| crystal | space group | system | functional | remark | result |
|---|---|---|---|---|---|
| anatase TiO₂(001) hydroxylated to 4.7 terminal OH groups/nm² | - | C atom (bonded to 2 H, N and C; one of 2 alike) of intact adsorbed trimethyl(pyrrolidino)silane, 0.78 nm⁻² coverage | HSE06 ΔSCF on r²SCAN+rVV10 geometries | its lab check passed, but had no case like this; the real surface's full reconstruction is left out; at best metastable, as a reacted form is lower | core-level C 1s binding energy (from the vacuum level of the adsorbate-free surface, calibrated to one measured line) 290.55 eV |
| (V_O + H) near the interface of monolayer MoS₂ with an overlying amorphous HfO₂ film | - | d_int = 1.1 Å (in a-HfO₂, from interface #1) | HSE06+D3(BJ) | one site in one model; one charge is only metastable; the passivant doesn't stay bonded at the defect; includes a wider rearrangement of the stack; a broken-symmetry spin state; this method missed its lab check | transition level above valence band of monolayer MoS2 (+1/0) 3.25 eV |
| Ru(0001)-(1×1)-H with H in all fcc hollows | - | surface Ru atom (bonded to 2 H and 9 Ru, and to O of the adsorbate; level with the adsorbate-free surface's top heavy atom) beside intact adsorbed SO2, 0.99 nm⁻² coverage | r²SCAN ΔSCF on r²SCAN+rVV10 geometries | a bond of the surface opens | core-level Ru 3d5/2 binding energy (from the Fermi level, calibrated to one measured line) 279.98 eV; core-level Ru 3d5/2 binding-energy shift (relative to the substrate's own line) -0.02 eV; initial-state part of the Ru 3d5/2 shift (relative to the substrate's own line) 0.04 eV; final-state (screening) part of the Ru 3d5/2 shift (relative to the substrate's own line) -0.06 eV |
| bixbyite In2O3 | Ia-3 | Te on O's site, net spin 1 μB at charge +3 and 0 μB at charge +2, in a metastable form at charge +2 | hybrid DFT (HSE06) | it has rearranged away from the named sites; one charge is never the lowest (negative U); from an extrapolated curve; such barriers missed their lab check, and real ones can be far lower | classical capture barrier from the configuration-coordinate curves (electron capture at charge +3) 0.00 eV; Marcus capture barrier (electron capture at charge +3) 0.00 eV |
| the gas-phase protolysis Hf(CH3O)2Cl2 + CH3OH → Hf(CH3O)3Cl + HCl | - | - | transition-state theory with Eckart tunneling on ωB97M-V//ωB97X-D3(BJ) | this method missed its lab check on rates | log10 of the reaction probability per collision (100 °C, high-pressure limit) -6.8; log10 of the reaction probability per collision (200 °C, high-pressure limit) -6.5; log10 of the reaction probability per collision (300 °C, high-pressure limit) -6.3; log10 of the reaction probability per collision (400 °C, high-pressure limit) -6.2 |
| Si–Si bond rupture on H₂O attack in aqueous medium (silicon represented by the cluster Si(OH)₃–SiH(SiH₃)₂) | - | 3 additional explicit water molecules, pure water, associative mechanism | PBE0-D3(BJ)/SMD//B3LYP-D4 | this method missed its lab check; the change with temperature is unreliable | log10 of the Eyring rate per bond in s⁻¹ (80 °C, in pure water) -0.5; log10 of the Eyring rate per bond in s⁻¹ (160 °C, in pure water) 0.2 |
| a-In–Ga–Zn–O with cation ratio In:Ga:Zn = 1:2:1 | - | O atom (neighbours Zn at 1.94 Å (which has 4 O), Ga at 1.99 Å (4 O), In at 2.10 Å (4 O), Zn at 2.11 Å (5 O); 2.41 Å from the defect) at an O vacancy (charge +2; the missing O was bonded to 1 In, 1 Ga and 1 Zn; nearest metals Zn at 2.5 Å, In at 2.8 Å, Ga at 2.9 Å, Ga at 3.2 Å and Zn at 3.3 Å), convolved with a 1 eV broadening function, energies calibrated on the observed peak of ZnO | LAK with a full core hole on r²SCAN geometries | such values missed their lab check; a learned potential made the glass | onset of the O K-edge absorption (where the cross-section reaches 0.25 Mb) 532.10 eV; centroid of the O K-edge absorption (over 528 to 548 eV) 538.68 eV; peak energy of the O K-edge absorption (1st of 2 peaks) 534.9 eV; peak energy of the O K-edge absorption (2nd of 2 peaks) 542.5 eV |
| GaAs (F-43m) with F on 6.25% of the As sites (1.4×10²¹ cm⁻³) | - | ordered uncharged dopants of point symmetry mm2, r2SCAN-optimized lattice of the undoped material, spin-orbit effects ignored | TASK on r²SCAN geometries | not checked against measurements; the host is distorted throughout the cell; other states lie between the host-like edges | computed change in the band gap on doping (between the host-like band edges) 0.310 eV |
| Si-site Mn at the commensurate MoSi₂(110)/TaN(0001) heterointerface, with tetragonal MoSi₂ and Ta-terminated TaN of WC type | - | 1 solute per 0.71 nm², 4:9 surface unit cell match, twist angle 0.1°, TaN strain 2.8% and 2.5% | RPBE | the same calculation in r2SCAN missed its lab check; an idealized interface, with no sites tried inside the TaN; the conductor would break within itself first | Rice-Wang change in the work of separation per solute atom (negative if embrittling) (solute on the TaN fracture surface) 0.79 eV |
| amorphous indium zinc oxide with an atomic In:Zn ratio of 1:3 | - | Zn atom (bonded to 4 O; 2.44 Å from the defect) (the lower in coupling of 2 such) at an O vacancy holding two H (charge +2; as one H on metal and a hydroxyl; the missing O was bonded to 3 In and 1 Zn; nearest metals Zn at 1.7 Å, In at 2.0 Å, In at 2.6 Å, In at 3.0 Å and In at 3.6 Å) | LAK on r²SCAN geometries | such values missed their lab check; a learned potential made the glass | quadrupole coupling C_Q of ⁶⁷Zn 21.1 MHz |
| gas-phase oxidative addition of CH₃OH to IrH(PF₃)₃ to form IrH₂(CH₃O)(PF₃)₃ | - | - | ωB97M-V//ωB97X-D3(BJ) | this method missed its lab check on transition metals' reaction enthalpies; a species has a lower, rearranged form; strong spin-orbit coupling is left out; a species is a high-lying triplet, not what would really form | reaction enthalpy at 298 K 261.9 kJ/mol; Gibbs energy of reaction at 100 °C and 1 bar 316.5 kJ/mol; Gibbs energy of reaction at 200 °C and 1 bar 332.0 kJ/mol; Gibbs energy of reaction at 300 °C and 1 bar 347.3 kJ/mol; Gibbs energy of reaction at 400 °C and 1 bar 362.4 kJ/mol |
| Sn diffusion along the coincidence interface of Cu(111) with C-terminated 3C-SiC(-1-1-1) | - | domain-matched at 13:9 surface unit cells, 13.9° twist, SiC carrying strains of -1.4% and -1.4% | DFT (r2SCAN) | this method missed its lab check; an idealized interface | energy of the substitutional Sn above the most stable state of Sn there 0.00 eV; energy of the pair of substitutional Sn and a vacancy on Cu sites above the most stable state of Sn there 0.32 eV |
| amorphous indium zinc oxide with an atomic In:Zn ratio of 5:1 | - | In atom (bonded to 5 O at 2.11 to 2.17 Å), defect-free quenched configuration #7 | r²SCAN with semicore states | such values missed their lab check, which had only other elements; a learned potential made the glass | quadrupole coupling C_Q of ¹¹⁵In 213 MHz |
| H-decorated V_Si near the Si₃N₄/Si(001) interface | - | located in Si, interface 1 at a distance of 1.2 Å | HISS | one site in one model; one charge is only metastable; the passivant doesn't stay bonded at the defect; includes a wider rearrangement of the stack; its rebonding leaves an atom further out short of a bond; its depth differs with its charge; the same calculation in HSE06 missed its lab check | transition level above valence band of Si (+1/-1) -0.19 eV; transition level above valence band of Si (0/-1) -0.76 eV |
| the reaction Mo(PhEt)2* → Mo(cyclo[C(CHCH3)CHCHCHCHCH])(PhEt)* + H* on Mo(321) precovered with 0.6 PhEt per nm² | - | 1.67 nm² cell, PhEt: ethylbenzene | RPBE//rev-vdW-DF2 | it binds differently on the clean surface | energy of the transition state less that on the clean surface, both relative to the gas 0.69 eV |
| tungsten silicide (WSi₂) | I4/mmm | vacancy-mediated migration of Cd, substitutional on the Si site, paired with V_Si | DFT (r2SCAN) | not checked against measurements; may not be converged with the cell's size | solute-vacancy binding energy (positive if they attract) -0.10 eV |